Task: estimate the DFT-LDA result for B2 InRh (-1.5% (001) biaxial strain).
Answer: calculated band gap 0.00 eV